DFT results

the aqueous cleavage of the Si-N bond of Si(NH2)F2-NHSiH3 (a cluster model of silicon nitride) by H2F3⁻, 3 further explicit waters, etchant at 1 mol/L, associative path / ωB97M-V/SMD//B3LYP-D4 (remark: this method missed its lab check; the change with temperature is unreliable; another path, with a much lower barrier, may be taken instead; ωB97M-V's Si-N barriers are far below those from measured etch rates) / Gibbs energy of activation at 80 °C taken as the largest increase from the reactants or any preceding minimum: 45.6 kJ mol⁻¹ / per-bond log10 TST rate (rate in s⁻¹) for 1 M etchant at T = 80 °C: 6.1
aqueous W-O scission with OH⁻ as the etching species (WO2(OH)-OWO2OH cluster for WO3), extra explicit H2O: 4, etchant: 1 mol/L, reaction type: hydrolysis / ωB97M-V/SMD//B3LYP-D4 (remark: this method missed its lab check; the change with temperature is unreliable; the metal has fewer neighbors than in many solids, so may react far more easily than its film; the metal may hold too few waters; ωB97M-V's barriers on metals are below measured ones; forms with a further bridge, which can be much lower, were left out) / Gibbs energy of activation at 80 °C taken as the largest increase from the reactants or any preceding minimum: 39.8 kJ mol⁻¹ / per-bond log10 TST rate (rate in s⁻¹) for 1 M etchant at T = 80 °C: 7.0
Si–Si scission by aqueous N(CH3)4⁺/OH⁻ in Si(SiH3)3-SiH3 (Si cluster model), 3 additional explicit water molecules, 1 M preassociated etchant, associative pathway / ωB97M-V/SMD//B3LYP-D4 (remark: this method missed its lab check; the change with temperature is unreliable) / Gibbs energy of activation at 80 °C taken as the largest increase from the reactants or any preceding minimum: 69.6 kJ mol⁻¹ / log10 k (Eyring, per bond, k in s⁻¹, 80 °C, 1 M preassociated etchant): 2.6
the aqueous cleavage of the Zr-O bond of Zr(OH)3-OZr(OH)3 (a cluster model of ZrO2) by water, 4 further explicit waters, in pure water, hydrolysis / ωB97M-V/SMD//B3LYP-D4 (remark: this method missed its lab check; the change with temperature is unreliable; the metal has fewer neighbors than in many solids, so may react far more easily than its film; the metal may hold too few waters; ωB97M-V's barriers on metals are below measured ones; forms with a further bridge, which can be much lower, were left out) / Gibbs energy of activation at 80 °C taken as the largest increase from the reactants or any preceding minimum: 51.7 kJ mol⁻¹ / common logarithm of the transition-state theory (TST) rate per bond per second in pure water at 80 °C: 5.2 / Gibbs energy of activation at 160 °C taken as the largest increase from the reactants or any preceding minimum: 52.9 kJ mol⁻¹ / common logarithm of the transition-state theory (TST) rate per bond per second in pure water at 160 °C: 6.6
aqueous cleavage of the Ge-Ge bond of GeH3-GeH3 (a cluster model of germanium) by NH2O⁻, with 3 extra water molecules treated explicitly, 1 mol L⁻¹ etchant, direct pathway involving no adduct / ωB97M-V/SMD//B3LYP-D4 (remark: this method missed its lab check; the change with temperature is unreliable; ωB97M-V's barriers for Ge and SiGe are far above those from measured etch rates) / Gibbs energy of activation at 80 °C taken as the largest increase from the reactants or any preceding minimum: 122.7 kJ mol⁻¹ / per-bond log10 TST rate (rate in s⁻¹) for 1 M etchant at T = 80 °C: -5.3
Ge(SiH3)3-H + ClO⁻ reaction (Ge-H oxidation in water, cluster model of SiGe), one-step oxidation pathway at c_etchant = 1 M, model with 3 additional explicit H₂O / ωB97M-V/SMD//B3LYP-D4 (remark: this method missed its lab check; the change with temperature is unreliable; B3LYP-D4 and ωB97M-V disagree, so the saddle may be misplaced; only the oxidant's O transfer was searched, and its Cl transfer may be much faster; ωB97M-V's barriers for Ge and SiGe are far above those from measured etch rates) / Gibbs energy of activation at 80 °C taken as the largest increase from the reactants or any preceding minimum: 121.9 kJ mol⁻¹ / per-bond log10 TST rate (rate in s⁻¹) for 1 M etchant at T = 80 °C: -5.2
aqueous Si-Ge scission with OH⁻ as the etching species (Si(GeH3)(OH)F-GeH3 cluster for SiGe), associative attack at 1 molar etchant, with 3 more water molecules included explicitly / ωB97M-V/SMD//B3LYP-D4 (remark: this method missed its lab check; the change with temperature is unreliable; ωB97M-V's barriers for Ge and SiGe are far above those from measured etch rates) / Gibbs energy of activation at 80 °C taken as the largest increase from the reactants or any preceding minimum: 44.9 kJ mol⁻¹ / per-bond log10 TST rate (rate in s⁻¹) for 1 M etchant at T = 80 °C: 6.2
Si-H bond cleavage in SiH(GeH3)(OH)-H (SiGe cluster model) by aqueous OH⁻, associative attack at 1 molar etchant, with 3 more water molecules included explicitly / ωB97M-V/SMD//B3LYP-D4 (remark: this method missed its lab check; the change with temperature is unreliable) / Gibbs energy of activation at 80 °C taken as the largest increase from the reactants or any preceding minimum: 58.3 kJ mol⁻¹ / per-bond log10 TST rate (rate in s⁻¹) for 1 M etchant at T = 80 °C: 4.3
Ge-Ge bond scission of the Ge model cluster GeH(GeH3)2-GeH3 by F⁻ in the presence of NH4⁺ in water, 3 extra explicit H2O, [preassociated etchant] = 1 M, direct route, no adduct / ωB97M-V/SMD//B3LYP-D4 (remark: this method missed its lab check; the change with temperature is unreliable; ωB97M-V's barriers for Ge and SiGe are far above those from measured etch rates) / Gibbs energy of activation at 80 °C taken as the largest increase from the reactants or any preceding minimum: 167.8 kJ mol⁻¹ / log10 k (Eyring, per bond, k in s⁻¹, 80 °C, 1 M preassociated etchant): -12.0
the aqueous cleavage of the Si-O bond of Si(CH3)(OH)2-OSi(OH)3 (a cluster model of a low-k organosilicate) by water (helped by NH3), 3 further explicit waters, etchant at 1 mol/L, associative path / ωB97M-V/SMD//B3LYP-D4 (remark: this method missed its lab check; the change with temperature is unreliable) / Gibbs energy of activation at 80 °C taken as the largest increase from the reactants or any preceding minimum: 84.8 kJ mol⁻¹ / per-bond log10 TST rate (rate in s⁻¹) for 1 M etchant at T = 80 °C: 0.3
the aqueous cleavage of the Si-O bond of Si(CH=CH2)(CH3)2-OSiH3 (a cluster model of a silylated oxide or low-k film) by OH⁻, 3 further explicit waters, etchant at 1 mol/L, associative path / ωB97M-V/SMD//B3LYP-D4 (remark: this method missed its lab check; the change with temperature is unreliable) / Gibbs energy of activation at 80 °C taken as the largest increase from the reactants or any preceding minimum: 74.5 kJ mol⁻¹ / per-bond log10 TST rate (rate in s⁻¹) for 1 M etchant at T = 80 °C: 1.8
aqueous oxidation of the Si-Ge bond of Si(OH)2-Ge on an edge of a ten-atom cage cut from silicon and capped with H, as on a (100) face, with Si elsewhere (a cluster model of SiGe) by peracetic acid, stepwise oxidation mechanism, 3 additional explicit waters, etchant concentration 1 mol/L / ωB97M-V/SMD//B3LYP-D4 (remark: this method missed its lab check; the change with temperature is unreliable; ωB97M-V's barriers for Ge and SiGe are far above those from measured etch rates) / Gibbs energy of activation at 80 °C taken as the largest increase from the reactants or any preceding minimum: 83.5 kJ mol⁻¹ / per-bond log10 TST rate (rate in s⁻¹) for 1 M etchant at T = 80 °C: 0.5
the aqueous cleavage of the Si-O bond of Si(OH)3-OB(OH)2 (a cluster model of borosilicate glass) by H3PO4 with H3O⁺, 3 further explicit waters, etchant at 1 mol/L, its parts already together, associative path / ωB97M-V/SMD//B3LYP-D4 (remark: this method missed its lab check; the change with temperature is unreliable) / Gibbs energy of activation at 80 °C taken as the largest increase from the reactants or any preceding minimum: 79.5 kJ mol⁻¹ / log10 k (Eyring, per bond, k in s⁻¹, 80 °C, 1 M preassociated etchant): 1.1 / Gibbs energy of activation at 160 °C taken as the largest increase from the reactants or any preceding minimum: 99.2 kJ mol⁻¹ / log10 k (Eyring, per bond, k in s⁻¹, 160 °C, 1 M preassociated etchant): 1.0
oxidation of the Si-Si bond in the silicon cluster model Si(SiH3)(OH)2-SiH3 by HOCl in aqueous solution, one-step oxidation pathway at c_etchant = 1 M, model with 3 additional explicit H₂O / ωB97M-V/SMD//B3LYP-D4 (remark: this method missed its lab check; the change with temperature is unreliable; only the oxidant's O transfer was searched, and its Cl transfer may be much faster) / Gibbs energy of activation at 80 °C taken as the largest increase from the reactants or any preceding minimum: 85.3 kJ mol⁻¹ / per-bond log10 TST rate (rate in s⁻¹) for 1 M etchant at T = 80 °C: 0.2
oxidative attack of aqueous HO2⁻ on the Ge–Si bond of the GeH(SiH3)(OH)–SiH3 cluster model of SiGe, stepwise oxidation mechanism, 3 additional explicit waters, etchant concentration 1 mol/L / ωB97M-V/SMD//B3LYP-D4 (remark: this method missed its lab check; the change with temperature is unreliable; ωB97M-V's barriers for Ge and SiGe are far above those from measured etch rates) / largest free energy barrier at 80 °C measured from the reactants or any preceding on- or off-pathway minimum: 44.3 kJ mol⁻¹
aqueous-phase H2O2/HCl oxidation of the Si–Si bond in a Si(SiH3)3-SiH3 cluster representing silicon, concerted oxidation pathway, 3 extra explicit waters, 1 mol L⁻¹ pre-associated etchant / ωB97M-V/SMD//B3LYP-D4 (remark: this method missed its lab check; the change with temperature is unreliable) / Gibbs energy of activation at 80 °C taken as the largest increase from the reactants or any preceding minimum: 138.3 kJ mol⁻¹ / log10 k (Eyring, per bond, k in s⁻¹, 80 °C, 1 M preassociated etchant): -7.6
Ga–N oxidation by Br2(aq) in GaN modeled as the GaCl2(H2O)-NH2 cluster, stepwise oxidation mechanism, 3 additional explicit waters, etchant concentration 1 mol/L / ωB97M-V/SMD//B3LYP-D4 (remark: this method missed its lab check; the change with temperature is unreliable; a lower path may exist; rough, as its top isn't a saddle; the metal has fewer neighbors than in many solids, so may react far more easily than its film; the metal may hold too few waters; ωB97M-V's barriers on metals are below measured ones) / Gibbs energy of activation at 80 °C taken as the largest increase from the reactants or any preceding minimum: 97.1 kJ mol⁻¹ / per-bond log10 TST rate (rate in s⁻¹) for 1 M etchant at T = 80 °C: -1.5
scission by HF(aq) with CH3COOH(aq) of the Si–N bond in the SiF3-N(SiH3)2 cluster model of SiN_x, 3 additional explicit water molecules, 1 M preassociated etchant, associative pathway / ωB97M-V/SMD//B3LYP-D4 (remark: this method missed its lab check; the change with temperature is unreliable; another of the molecules may react from a side branch more easily; ωB97M-V's Si-N barriers are far below those from measured etch rates) / Gibbs energy of activation at 80 °C taken as the largest increase from the reactants or any preceding minimum: 38.3 kJ mol⁻¹